Simulation summary

non-crystalline Ga-Zn oxide of metal composition Ga:Zn = 2:1, O atom (bonded to 2 Ga and 1 Zn; to 2 Ga and 2 Zn without the defect; 3.75 Å from the defect) at an O vacancy holding one H (charge -1; as H on metal; the missing O was bonded to 2 Ga and 1 Zn; nearest metals Ga at 1.7 Å, Zn at 2.0 Å, Ga at 2.5 Å, Zn at 3.0 Å and Ga at 3.1 Å)
functional: r2SCAN
remark: not checked against measurements; a learned potential made the glass; metals trap two of the electrons; without the cell's charged background, about 0.2 eV higher per unit of positive charge; with the core hole its sign may differ
initial-state O 1s binding energy relative to the average for oxygen in the defect-free film: -0.56 eV
initial-state O 1s core-level binding energy shift relative to the same atom in the defect-free structure: -0.17 eV

wurtzite zinc oxide, Zn-site Os, charge +1, spin 3/2, about Cs symmetry, nucleus: O with 3 Zn at 2.00 to 2.03 Å and 1 Os at 2.09 Å, 2.09 Å from the atom with the most spin
functional: DD-PBE0 on HSE06 geometries
remark: the ground state is unsure
a_iso(¹⁷O): 0.10 MHz
anisotropic part b of the ¹⁷O hyperfine interaction (A∥ = a_iso + 2b): -2.50 MHz
¹⁷O quadrupolar coupling constant CQ: -2.96 MHz
net spin within the atom's Voronoi cell: 0.049 electrons

the reaction N2O* → NO* + N* on Mo(110) precovered with 1.1 PhMe per nm², 1.75 nm² cell
functional: RPBE//rev-vdW-DF2
remark: an adsorbed state may be short-lived; it may split as it lands
ETS − EIS, with the adsorbed reactant as initial state: 0.01 eV

c-indium oxide, In-site Mn, 6-fold O-coordinated In site, mean distance 2.18 Å, total magnetic moment 3 μB for q = +1 and 4 μB for q = 0, metastable configuration for q = 0
functional: HISS
remark: the carrier changes its orbital on the way; the host also self-traps holes; such barriers missed their lab check, and real ones can be far lower
classical hole capture barrier at charge 0 from the configuration coordinate diagram: 0.11 eV
nonradiative hole capture barrier in the Marcus approximation, charge state 0 before capture: 0.05 eV

α-quartz SiO2 in P3221, Ga on Si's site next to P on Si's site, charge +1, spin 1/2, about C1 symmetry, nucleus: O with 2 Si at 1.59 to 1.64 Å, 2.59 Å from the atom with the most spin
functional: HSE06
remark: HSE06, which gave the structure, may spread the hole too far
spin-up minus spin-down p occupation in the atom's PAW sphere: 0.033 electrons

structurally distorted (100)-oriented cubic TaN with a bare surface, C atom (bonded to 3 H and C; one of 3 alike) of intact adsorbed GaEt3, adsorption density 0.65 nm⁻²
functional: RPBE ΔSCF on r²SCAN+rVV10 geometries
remark: not checked against measurements; the thin slab distorts; the surface is metastable, as it has a lower form; the slab is probably too thin, so it may be 0.4 eV off
C 1s core-level shift vs. C bonded to 3 H and C in gaseous TEGa (adsorbate-free surface work function added): -1.65 eV

hydroxylated m-HfO2(-111) with terminal and bridging OH coverages of 2.3 and 2.3 nm⁻², C atom (in C4H13N2OSn; bonded to 3 H and N; one of 4 alike) of the adsorbed product of the step O-Sn(NMe2)3* + H2O → O-Sn(NMe2)2(OH)* + HNMe2 (earlier: Sn(NMe2)4 binds at O-H and loses NMe2 as HNMe2), adsorption density 0.76 nm⁻²
functional: r²SCAN on r²SCAN+rVV10 geometries
remark: the product may have lower forms
Bader atomic charge q(C) in the electronic ground state: 0.47 e
Q_Bader of C (final state, incl. core-hole charge): -0.74 e
screening electrons gained by the adsorbate with the core hole (Bader count, which overstates charge transfer): 0.14
peak-to-peak variation of the initial-state carbon 1s shift among like atoms: 0.34 eV

CCHCHCHCO* → CCHCHCHC* + O* on Rh(100)
functional: rev-vdW-DF2
C-O separation at the saddle point for the dissociating bond: 2.04 Å
transition-state imaginary-mode wavenumber with immobile slab atoms, sign dropped: 377 cm⁻¹
net charge on the adsorbate at the saddle point (Bader partitioning): -1.14 e
change in forward activation energy on including zero-point energy: -0.03 eV

a-InGaZnO (In:Ga:Zn = 1:2:1), O atom (neighbours Ga at 1.82 Å (which has 4 O), Ga at 1.87 Å (4 O), In at 2.27 Å (6 O); 2.66 Å from the defect) at an O vacancy (charge +2; the missing O was bonded to 2 Ga and 1 Zn; nearest metals Ga at 2.5 Å, Zn at 2.7 Å, Ga at 2.7 Å, Ga at 2.9 Å and Ga at 3.1 Å)
functional: r²SCAN with half a core hole
remark: such values missed their lab check; a learned potential made the glass
O K-edge NEXAFS onset shift referenced to the same atom without the defect: -0.31 eV
O K-edge XAS centroid shift vs. the same atom in the defect-free structure: -0.26 eV

non-crystalline Ga-Zn oxide of metal composition Ga:Zn = 1:1, O atom (bonded to 1 Ga and 2 Zn; to 1 Ga and 3 Zn without the defect; 2.62 Å from the defect) at an O vacancy (charge +2; the missing O was bonded to 4 Zn; nearest metals Zn at 2.3 Å, Zn at 2.5 Å, Zn at 2.7 Å, Zn at 2.7 Å and Ga at 3.3 Å)
functional: r2SCAN
remark: such values missed their lab check; a learned potential made the glass
nuclear quadrupole coupling constant C_Q of ¹⁷O: 4.16 MHz
quadrupole asymmetry parameter η: 0.62

OH/H-terminated AlN(10-10) (one OH on each surface Al, one H on each surface N), band of the rock of CH3 bonded to N (the highest in wavenumber of 3 such; 3 modes per cell) at the reacting site after the step O-H* + Hf(NMe2)4 → O-Hf(NMe2)3* + HNMe2, lateral cell size 0.9 nm²
functional: r²SCAN+rVV10
remark: noisy force constants; the product may have lower forms
lower end of the band's harmonic frequency range: 1265 cm⁻¹
harmonic vibrational frequency of the band's highest mode: 1276 cm⁻¹

near-interfacial V_O in an amorphous La2O3/HfO2 bilayer, both layers amorphous, 3.5 Å inside amorphous La2O3 from interface 1, site with 4 bonds to La, EF set at EV of amorphous La2O3, exchange with O2 molecules
functional: r2SCAN
remark: one site in one model; the defect moves or rebonds away from this site; not converged with the cell's size; a lower structure may be missing; not checked against measurements
formation energy, charge state +2: -0.71 eV

HfZrO4 in Pc, C on O's site next to Sc on Hf's site, polar orthorhombic phase, Hf and Zr in alternate (001) planes, charge +2, at a 3-fold site of O, C1 symmetry, local vibrational mode: the highest of 2, mainly a stretch of O-C
functional: r2SCAN
fraction of the mode's kinetic energy localized on the defect's C atom: 0.65
fractional contribution to the kinetic energy of the mode from one oxygen atom located 1.36 Å from the defect carbon: 0.32
fractional contribution to the kinetic energy of the mode from one oxygen atom located 1.42 Å from the defect carbon: 0.02

cubic tungsten in Im-3m, vacancy-mediated migration of Bi, on the W sublattice, in a pair with one W vacancy
functional: r2SCAN
remark: not checked against measurements
migration barrier in all three dimensions: 2.66 eV
peak energy of the highest impurity–vacancy exchange step, measured from the most strongly bound impurity–vacancy pair: 0.31 eV
solute–vacancy binding energy (positive = attractive): 1.44 eV

polar orthorhombic HfO2 (space group Pca2_1) with 3.12% of the cations replaced by Ca and 6.25% by Ta, fully relaxed, single Hf29Ta2CaO64 SQS
functional: r2SCAN
remark: not checked against measurements
unit-cell edge length a: 5.250 Å
lattice parameter b: 5.029 Å
c-axis lattice constant: 5.062 Å

oxygen-doped SiGe (F-43m) with a dopant concentration of 7.3×10²⁰ atoms/cm³ (3.12% of the silicon replaced), long-range-ordered alloy, periodic impurities in the neutral charge state, lattice vectors from r2SCAN before doping, defect point group 3m, SOC off
functional: HSE06 on r²SCAN geometries
remark: not checked against measurements
calculated undoped host band gap: 1.091 eV

SiH3Cl(ads) → SiH3(ads) + Cl(ads) on Si-terminated IrSi(011), axes b < a < c, at an Si precoverage of 7.6 nm⁻², simulation cell of 1.57 nm² in the surface plane
functional: RPBE//rev-vdW-DF2
remark: the reactant is unbound in this method, so this means little
ETS − EIS, with the adsorbed reactant as initial state: 0.69 eV

the reaction 13 AlH(CH3)2(g) + [NiCl2]2(g) → Ni2Al3(s) + 6 Al(CH3)3(g) + 4 Al(CH3)2Cl(g) + 13/2 H2(g)
functional: ωB97M-V with measured sublimation enthalpies and rev-vdW-DF2's formation energy of the solid
remark: this method missed its lab check
heat of reaction at 298 K (ΔH): -14.49 eV

reaction Al(EtCp)Cl* → Al(EtCp)* + Cl* on Al-terminated NiAl(100)
functional: harmonic transition-state theory on optB88-vdW//rev-vdW-DF2
remark: the same calculation in rev-vdW-DF2 missed its lab check on barriers; an adsorbate's ring lies on the surface, and has nearly left its metal
log10 of the forward rate constant in s⁻¹ at 200 °C: 8.3
log10 of the forward rate constant in s⁻¹ at 300 °C: 9.1
log10 of the forward rate constant in s⁻¹ at 400 °C: 9.7
log10 of the backward rate constant in site⁻¹ s⁻¹ at 300 °C and unit coverages: 8.1

gaseous BBr3(py), name: tribromo(pyridine)boron
functional: G0W0@ωB97X-D3(BJ)//ωB97X-D3(BJ)
remark: not checked against measurements
vertical ionization energy from occupied level 24 (counted from the HOMO, degenerate levels as one): 31.2 eV

isolated Ru adatom on Ni(111) under 1.5% biaxial tensile strain
functional: transition-state theory on RPBE
remark: not checked against measurements; only a scale, as the barrier is under 3 kT
single-path hopping rate in the most favorable direction at 100 °C: 1.4e+11 s⁻¹
single-path hopping rate in the most favorable direction at 250 °C: 3.1e+11 s⁻¹
single-path hopping rate in the most favorable direction at 400 °C: 4.8e+11 s⁻¹

amorphous In-Zn oxide (In:Zn = 1:1), In atom (bonded to 5 O; to 6 O without the defect; 2.35 Å from the defect) at an O vacancy with one H 3.6 Å away (charge -1; as H on metal; the missing O was bonded to 1 In and 3 Zn; the metals nearest to the vacant site are In at 2.0 Å, Zn at 2.1 Å, In at 2.4 Å, In at 2.6 Å and Zn at 3.1 Å)
functional: r2SCAN
remark: such values missed their lab check, which had only other elements; a learned potential made the glass; it may ionize in a larger cell; metals trap two of the electrons, and in HSE06 such forms are almost never as stable as charge +1
nuclear quadrupole interaction constant C_Q(¹¹⁵In): 220 MHz
quadrupole asymmetry parameter η: 0.46

C in Fd-3m, Mo on C's site, charge +2, atom: C with 4 C at 1.53 to 1.62 Å and 1 Mo at 2.17 Å, 2.2 Å from the defect
functional: PBEsol ΔSCF on r²SCAN geometries
remark: such values missed their lab check; one k-point can split like atoms by about 0.3 eV
ΔEB(C 1s) relative to the perfect crystal: 2.41 eV

hexagonal Ta5N6 (tantalum nitride) in P63/mcm, Ta-site Fe, most favorable crystallographically distinct site
functional: r2SCAN
Fe Bader charge: 1.25 e
μ(Fe): 3.26 μB
relaxation volume ΔV_rel: -1.3 Å³
d_min(Fe-N): 2.09 Å
d_min(Fe-Ta): 2.69 Å